DFT results

- β-lithium beryllium silicate: G0W0 with the Bethe-Salpeter equation (from r2SCAN) (remark: estimated for the indirect exciton, with the direct one at 8.99 eV) calculated G0W0+BSE optical gap 8.70 eV
- orthorhombic Ca(OH)I in Pnma: G0W0 with the Bethe-Salpeter equation (from r2SCAN) calculated G0W0+BSE optical gap 5.73 eV, G0W0-BSE energy of the first direct exciton 5.73 eV, calculated exciton binding energy included in the optical gap 0.41 eV